First-principles data

| crystal | space group | method | calculated band gap [eV] |
|---|---|---|---|
| ZrTaCoSi2 | I-4m2, #119 | HSE12s | 0.00 |